Calculated properties

SrBi2O4 (C2/m) (-1% uniaxial strain along [001]) was studied in r2SCAN+rVV10, where its atomic volume equals 17.6 Å³/atom.
Within HSE06 hybrid DFT, Sc₄PSe₃ (Pm3̄m, cubic) ((111) in-plane biaxial strain of -2%) is found to have an atomic volume of 19.3 Å³/atom.